Simulation summary

Within MEAM (force field), 3C-silicon carbide (space group F4̄3m) is found to have a relative energy E_rel (reference: R3m structure) of -3.75 meV/atom.